| crystal | system | method | remark | result |
|---|---|---|---|---|
| (2×1) phase of H-covered Ge(001) | reaction Si3H8(g) + H* → SiH3* + Si2H6(g) (exchange with a surface group; the two bonds swap partners) at a surface Sn atom next to Ge, periodic surface cell, 2.56 nm² | r2SCAN+rVV10 | not checked against measurements | precursor-state adsorption energy before reaction (negative = bound) -0.43 eV; E(separated products) − E(separated reactants) -0.41 eV; energy of the adsorbed products relative to the separated reactants, before desorption -0.70 eV; desorption energy of the gaseous product 0.29 eV |
| α-cristobalite SiO<sub>2</sub>(101) terminated by 4.9 non-geminal single silanol groups per nm² | reaction O-SiHCl2* + O3 → O-SiCl2(OOOH)* (oxidant's insertion; following O-H* + SiHCl3 → O-SiHCl2* + HCl; the grafted Si is bonded to one O of the surface), periodic surface cell, 1.63 nm² | HSE06-D3(BJ)//r2SCAN+rVV10 | not checked against measurements | precursor-state adsorption energy before reaction (negative = bound) -0.20 eV; E<sub>rxn</sub> (product vs. separated reactants) -3.54 eV; ΔE<sub>rxn</sub> from the separated reactants to the product, at the most favourable site found -3.81 eV |
| Ge(111), with one H on each top Ge atom | reaction Ge-H* + TiCl4 → Ge-TiCl3* + HCl (ligand exchange on a hydrogen-ended surface), periodic surface cell, 1.25 nm² | r2SCAN+rVV10 | not checked against measurements | precursor-state adsorption energy before reaction (negative = bound) -0.30 eV; E(separated products) − E(separated reactants) 0.87 eV; energy of the adsorbed products relative to the separated reactants, before desorption 0.70 eV; desorption energy of the gaseous product 0.17 eV |
| bromine-passivated Si(100)-2×1 surface with one bromine atom on each dimer atom | etch step (*Si)2(*SiBr)SiBr + HF(g) → (*Si)2SiBrF + *SiHBr (HF breaking the Si-Si dimer bond), supercell cross-section 1.18 nm² | r2SCAN+rVV10 | not checked against measurements | adsorption energy of the pre-reaction complex (negative if exothermic) -0.25 eV; energy of reaction (infinitely separated reactants to product) -0.26 eV |
| am-Al<sub>2</sub>O<sub>3</sub> with 7.2 F per nm² of surface | ligand transfer F* + NbCl5 → Cl* + NbFCl4, which hands Cl to a top Al atom (originally bonded to 2 O and 2 F), 1.11 nm^2 surface supercell | r2SCAN+rVV10 | not checked against measurements; one patch of a glass that a learned potential made; the surface is metastable, as it has a lower form | adsorption energy of the unreacted molecule (negative = exothermic) -1.46 eV; energy of reaction between the separated reactants and the separated products -0.01 eV; ΔE from separated reactants to adsorbed products, prior to desorption -0.92 eV; product desorption energy 0.91 eV |
| ScF<sub>3</sub>(100) at its fivefold site | ligand transfer F* + SiCl3(CH3) → Cl* + SiFCl2(CH3), which hands Cl to a top Sc atom (originally bonded to 5 F), 1.62 nm^2 surface supercell | ωB97M-V//r2SCAN+rVV10 | not checked against measurements | adsorption energy of the unreacted molecule (negative = exothermic) -0.82 eV; energy of reaction between the separated reactants and the separated products -0.52 eV; ΔE from separated reactants to adsorbed products, prior to desorption -1.03 eV; product desorption energy 0.51 eV |